Computed values

- Ca₆Sc₂O (space group Fm-3m, No. 225): AM05 (remark: doubtful: it includes the strain energy of another functional's geometry) enthalpy of formation -0.43 eV atom⁻¹
- Ti₈Sn (space group I4/mmm, No. 139): PET-MAD-S 1.6 (machine-learned potential) enthalpy of formation -0.13 eV atom⁻¹
- PdS₂F₆ (space group P-1, No. 2): rev-vdW-DF2 enthalpy of formation -1.34 eV atom⁻¹
- 1T-NbSe2 (space group P-3m1): rev-vdW-DF2 enthalpy of formation -0.85 eV atom⁻¹
- TiGaBr6 (space group R-3): LDA (remark: doubtful: it includes the strain energy of another functional's geometry) enthalpy of formation -1.27 eV atom⁻¹
- Rh₃B₂ (space group Imma, No. 74): MACE-MPA-0 (machine-learned potential) enthalpy of formation -0.29 eV atom⁻¹
- CsFeF₆ (space group R-3m, No. 166): HSE06 (remark: doubtful: it includes the strain energy of another functional's geometry) enthalpy of formation -2.12 eV atom⁻¹
- ErNiGa₅ (space group P4/mmm, No. 123): PBEsol enthalpy of formation -0.51 eV atom⁻¹
- BiGe₆As (space group R3m, No. 160): LDA (remark: doubtful: it includes the strain energy of another functional's geometry) enthalpy of formation 0.24 eV atom⁻¹
- CaMnPH (space group P63mc): MACE-MPA-0 (machine-learned potential) (remark: not the ground state) enthalpy of formation -0.61 eV atom⁻¹
- Ti₅MnRh₄ (space group P4/mmm, No. 123): PET-OMat-S (machine-learned potential) enthalpy of formation -0.69 eV atom⁻¹
- TaNbSi2P2 (space group Pm): mBEEF (remark: doubtful: it includes the strain energy of another functional's geometry) enthalpy of formation -0.24 eV atom⁻¹
- PbHg3Te4 (space group Amm2), Imm2 order: rMS-RPBEl (remark: doubtful: it includes the strain energy of another functional's geometry) enthalpy of formation -0.17 eV atom⁻¹
- Sn3S2Te4 (space group P3m1): BEEF-vdW (remark: doubtful: it includes the strain energy of another functional's geometry) enthalpy of formation -0.12 eV atom⁻¹
- C₆F₄S₄ (space group P2₁/c, No. 14): PET-MAD-S 1.6+D3(BJ) (machine-learned potential) enthalpy of formation -0.35 eV atom⁻¹
- MnCo2In3 (space group P4/mmm): HSE06 (remark: doubtful) enthalpy of formation 0.04 eV atom⁻¹
- AlTaNi₂ (space group P4/mmm, No. 123): RPA@r2SCAN enthalpy of formation -0.39 eV atom⁻¹
- Hf₂Zr₂S₅Te₃ (space group Pm, No. 6): MS-PBEl (remark: doubtful: it includes the strain energy of another functional's geometry) enthalpy of formation -1.29 eV atom⁻¹
- Mo4GaC2P (space group P-6m2): PET-OMat-S (machine-learned potential) enthalpy of formation -0.21 eV atom⁻¹
- In₃Ga₅N₅As₃ (space group Pmm2, No. 25): r2SCAN enthalpy of formation -0.18 eV atom⁻¹
- PtPdGeSi (space group Pm, No. 6): r2SCAN enthalpy of formation -0.53 eV atom⁻¹
- In₄AlP₃SbAs (space group Cc, No. 9), P1 order with 100% unlike pairs: PBEsol enthalpy of formation -0.20 eV atom⁻¹
- Zr₃CoBi (space group P2₁/m, No. 11): PBEsol enthalpy of formation -0.39 eV atom⁻¹
- anatase-type ZrO₂ (space group I4₁/amd, No. 141): PBEsol enthalpy of formation -3.50 eV atom⁻¹; vs measured: ZrO2 (phase not stated): formation enthalpy -258.2 kcal/mol, or -3.732 eV/atom (298 K)